According to DFT (r2SCAN), CaO3 (Aea2) has an effective mass of electrons of 1.47 mₑ. According to PBEsol0, a neutral Pb vacancy in ScPb2BiO6 (P21/c) (40 atoms per supercell) has a computed widest band gap in the vicinity of the Fermi level of 2.183 eV and a computed HOMO-LUMO gap of 2.183 eV. According to DFT (r2SCAN), Cs3RbSr4Sb4 (I4mm) has a formation energy per atom of -1.00 eV/atom. According to DFT-PBEsol, the (11-20) facet of LaAuAs (P3m1) (film 6.6 angstroms in thickness) has a computed band gap of 0.00 eV. At the DFT (r2SCAN) level, the (001) facet of Ti2GeO6 (P42/mnm) (film 4.4 angstroms in thickness) shows an EA of 3.64 eV. At the DFT (r2SCAN) level, IrIn2BiO8 (Cmmm) (remark: not the ground state) shows a maximum local spin moment of 0.944 μB. According to hybrid DFT (HSE06), Ca2AlCrF10 (P-1) has a computed band gap of 5.46 eV. At the PET-OMat-S (machine-learned potential) level, CuAgP2Se2 (Pmc21) shows an atomic volume of 21.6 Å³/atom. According to EV93, a neutral Sb vacancy in RbMgSb (P4/nmm) (48 atoms per supercell) (remark: doubtful: the moment doesn't fit the electron count, so bands are partly filled on this k-mesh) has a computed widest band gap in the vicinity of the Fermi level of 0.996 eV and a computed HOMO-LUMO gap of 0.000 eV. At the HSE03 level, the (100) facet of Rb2KOCl (Cmcm) (film 8.2 angstroms in thickness) shows an ionization potential of 2.23 eV. According to PET-OMat-S (machine-learned potential), Nb-site As in fergusonite lanthanum orthoniobate (C2/c) (1 out of 4) (remark: doubtful) has a substitutional energy of 4.44 eV. According to hybrid DFT (HSE06), a neutral Co vacancy in CoGa4Al (I4/mcm) (24 atoms per supercell) has a density of states N(E) averaged over approximately E_F ± 0.4 eV of 0.290 states/eV per atom. According to hybrid DFT (HSE06), RhSn4 (C2/m) has a density of states N(E) averaged over approximately E_F ± 0.4 eV of 0.318 states/eV per atom. At the r2SCAN+D3(BJ) level, a neutral Cu-on-Pt antisite defect (site 2 of 3) in Pt5Cu6Zn (Immm) (36 atoms per supercell) (remark: doubtful: the average over energy may be far from the value at the Fermi level itself, and can even change the other way) shows a density of states N(E) averaged over approximately E_F ± 0.4 eV of 0.506 states/eV per atom. According to DFT-PBEsol, the (110) facet of AgZn4 (I4/m) (film 13.0 angstroms in thickness) has a computed band gap of 0.00 eV. According to DFT (r2SCAN), O-site H (5-fold site) in dicalcium stannate (Pbam) (1 out of 32) has a substitutional energy of 5.69 eV. At the DFT (r2SCAN) level, a neutral Pd vacancy (next to 8 Pd and 4 Ta) in TaPd6Bi (P4/mmm) (32-atom cell) shows a density of states N(E) averaged over approximately E_F ± 0.4 eV of 0.523 states/eV per atom. At the DFT-PBEsol level, the (110) surface of Zr3TiRh4 (P4/mmm) (11.0 Å film) shows a surface energy per unit area of 1.78 J/m². At the r2SCAN+D3(BJ)-ATM level, Mg substituting for Hf (15-fold site) in Hf3AlN (Cmcm) (1 in 18) shows a substitutional energy of 1.69 eV. At the DFT-PBEsol level, Y3IrCu2Al3 (P-62m) shows a formation energy per atom of -0.60 eV/atom. According to HISS, the (11-20) facet of Nb4C2SiGe (P-6m2) (film 4.8 angstroms in thickness) has a work function φ of 4.14 eV. According to DFT (r2SCAN), the (11-20) facet of ordered K0.8Na0.2At (R-3m) (film 7.5 angstroms in thickness) has a surface energy per unit area of 0.20 J/m². At the r2SCAN+rVV10 level, BaMg2Sn2 (P4/nmm) shows a density of states N(E) averaged over approximately E_F ± 0.4 eV of 0.216 states/eV per atom. At the DFT-PBEsol level, O-site C (site 1 of 2) in trirutile Ta2VO6 (1 out of 24) (remark: not the ground state) shows a substitutional energy of 5.44 eV.